Calculated properties

[r²SCAN] TaNi (P4/nmm, no. 129), constrained to the TaPd lattice: resistivity from phonons at 300 K (in the basal plane) = 21.47 μΩ cm, resistivity from phonons at 300 K (along c) = 48.86 μΩ cm, electron-phonon coupling constant λ = 0.446, electrons' mean free path at 300 K = 5.046 nm
[GFN1-xTB (tight binding)] B2PAs (P-4m2), -1.5% biaxial strain in the (100) plane (remark: without LO-TO splitting): highest zone-center phonon = 771 cm⁻¹
[GFN1-xTB (tight binding)] In3P2As (P63mc): bulk modulus = 63 GPa
[SevenNet-l3i5 (machine-learned potential)] VGaF6 (R-3), +2.25% biaxial strain in the (0001) plane: volume = 13.4 Å³ per atom